1. Mn2O7RaY2 (space group I4/mmm, #139): r²SCAN+U magnetic moment on the manganese atom 3.48 μB
2. Cl6CuNaPu (space group P-31c, #163): r²SCAN+U+rVV10 magnetic moment on the copper atom -0.09 μB, magnetic moment on the plutonium atom 3.96 μB